Simulation summary

La2Ru3RhSi2P2 (C2) by DFT-PBEsol → V/N 16.9 Å³ per atom
monoclinic ordered Sn₀.₁₈₇₅Ge₀.₁₈₇₅Si₀.₆₂₅ (Cm), As-for-Ge substitution (AsGe) (site 1 of 3), 1 out of 6 by DFT-PBEsol → substitution energy 0.22 eV